Ti2W2Co2CuPt (Fmmm) | HSE06 | formation energy from the elements: 0.1 eV atom⁻¹
KCd$_{2}$InTeSe$_{3}$ (Cm) | MACE-MPA-0 (machine-learned potential) | mean atomic volume: 34 Å3/atom
Si6SnC2Ge3 (Fmm2) | r2SCAN | electron band mass: 0.21 m₀
InAlAsSb (Pmmn) | r²SCAN-L (remark: doubtful: it includes the strain energy of another functional's geometry) | formation energy from the elements: 0.0 eV atom⁻¹
Zr$_{3}$AuZn$_{2}$ (P4/mmm) | MACE-MPA-0 (machine-learned potential) | lowest zone-center optical phonon frequency (negative if imaginary): 63.87 cm-1
Sc$_{3}$InN$_{4}$ (Pmmm), -2.4% (010) biaxial strain | HSE12 | calculated minimum direct energy gap: 2.207 eV
NbTiRuC (P$\bar{6}$m2) | HSEsol | calculated electronic band gap: 0.0 eV
Ru$_{3}$Ir (Pmm2) | PBEsol | mean density of states in a window of roughly ±0.2 eV centred on E$_{F}$: 0.787 states/eV per atom | ⟨v$_{F}$⟩: 5.956 10⁵ m/s | direction-averaged Drude plasma frequency: 8.209 eV | product of resistivity and electron mean free path, averaged over directions: 4.991 10⁻¹⁶ Ω m²
CuInPbTe$_{3}$Se (P1) | r²SCAN+SOC | mean density of states in a window of roughly ±0.2 eV centred on E$_{F}$: 0.187 states/eV per atom
KLaTi$_{2}$O$_{6}$ (Imm2) | evGW0@r²SCAN | calculated minimum direct energy gap: 3.994 eV
TiNbNi$_{2}$Zn$_{2}$ (P$\bar{3}$m1) | r2SCAN (remark: without LO-TO splitting) | highest optical phonon frequency at Γ: 320 cm-1
Hf$_{4}$S$_{5}$Te$_{3}$ (Pm) | LDA | mean density of states in a window of roughly ±0.4 eV centred on E$_{F}$: 0.161 states/eV per atom